crystal, system, method, remark, "substitution energy (Zr taken from solid Zr, Ti returned to solid Ti) [eV]", "segregation energy (from the like site 5.1 Å deep, negative if this site is favored) [eV]"
TiSi(210) slab with one Zr atom substituted at the Ti site 0.8 Å below its Si/Ti-terminated surface, b < c < a setting, RPBE on rescaled rev-vdW-DF2 geometries, the same calculation in rev-vdW-DF2 missed its lab check on pure metals, -0.21, -0.14